Computed values

TlBC₄N₄ (I4₁/a, no. 88) / r2SCAN / nearest neighbours (C–N): 1.15 Å / nearest neighbours (B–C): 1.58 Å / nearest neighbours (Tl–N): 3.00 Å
AgBeF3 (C2/c) / r2SCAN / electron mass (at 2° from [10−1]): 0.71 m_e / electron mass (across that direction): 0.64 m_e
Cs₃Mg₂CdF₉ (P3̄m1, no. 164) / r2SCAN / formation energy: -3.2 eV/atom
alpha-AgCuPO₄ / r2SCAN shifted to the HSE06 gap / refractive index at 589 nm (at 42° from c): 1.92 / refractive index at 589 nm (at 33° from a): 2.12 / refractive index at 589 nm (along b): 2.12
C12H15ClN4O8 (P-1) / r2SCAN+rVV10 / field gradient Vzz (Cl): 34.9 ×10²¹ V/m² / field gradient's asymmetry (Cl): 0.03 / quadrupole coupling size (Cl): 68.9 MHz / highest NQR line (Cl): 34.4 MHz
Cs₂UBr₅Cl (I4mm, no. 107) / r2SCAN+U / sizes of spin moments (with spin-orbit coupling, U): 1.78 μB / net spin moment (with spin-orbit coupling): 1.90 μB per formula unit
FeTa₂S₆ (Cm, no. 8) / r2SCAN+rVV10 / hole density of states mass: 6.2 m_e / effective density of valence states at 300 K: 3.9e+20 per cm³ / distance to the next valence band: 0.00 eV
NaEuTiNbO₆F (Imma, no. 74) / HSE06 / calculated band gap: 2.3 eV
LaPt₂GeSi (P4/nmm, no. 129) / r2SCAN / mean Bader charge (La): 1.65 e / mean Bader charge (Pt): -1.33 e / mean Bader charge (Ge): 0.23 e / mean Bader charge (Si): 0.79 e
RbLi₂VS₄ (Ama2, no. 40) / HSE06 / calculated least direct gap: 2.54 eV / calculated band gap with spin-orbit coupling: 2.50 eV
ordered Mg₀.₅Cd₀.₅Se (Pmc2₁, no. 26) / HSE06 / calculated least direct gap: 2.57 eV / calculated band gap with spin-orbit coupling: 2.45 eV / calculated least direct gap with spin-orbit coupling: 2.45 eV
BaPtAs₂ (Cm, no. 8) / r2SCAN+rVV10 / electrons per atom (filled shells, Ba 5p): 6.0 / band centre from the Fermi level (filled shells, Ba 5p): -14.17 eV / electrons per atom (filled shells, Pt 5d): 9.0 / band centre from the Fermi level (filled shells, Pt 5d): -3.77 eV / electrons per atom (filled shells, As 4s): 1.7 / band centre from the Fermi level (filled shells, As 4s): -11.34 eV
Hf₂TiCo₂Si₃ (Cmcm, no. 63) / r2SCAN / mean Bader charge (Hf): 1.52 e / mean Bader charge (Ti): 1.29 e / mean Bader charge (Co): -0.85 e / mean Bader charge (Si): -0.88 e
RbMg2PuCl8 (P-1) / r2SCAN+rVV10 shifted to the HSE06 gap / onset of direct absorption at 1 per μm: 5.72 eV / calculated onset above band gap: 2.08 eV / onset of direct absorption at 10 per μm: 6.14 eV / direct absorption at 589 nm: 0.00 per μm / efficiency of an ideal solar cell 0.5 μm thick by direct absorption: 0.1 %
Sc₂AuZn (Pmmn, no. 59) / r2SCAN / formation energy: -0.6 eV/atom
Pt₈Te (I4/mmm, no. 139) / r2SCAN (remark: metallic, and in good metals electrons carry most of the heat) / bulk over shear modulus: 5.12 / longitudinal sound speed: 3.91 km/s / transverse sound speed: 1.54 km/s / mean sound speed: 1.74 km/s / Debye temperature: 206 K / minimum lattice thermal conductivity: 0.61 W/(m K)